* InGa₂BSb₄ in Pm, +3% (001) biaxial strain: PBEsol frequency of the lowest Γ-point optical mode (negative values denote imaginary frequencies) 35.93 cm⁻¹